DFT results

HSE06@PBE run on MgCd2ZnSe4 (space group Amm2), -1.2% uniaxial strain along [100] finished: computed smallest direct gap = 1.939 eV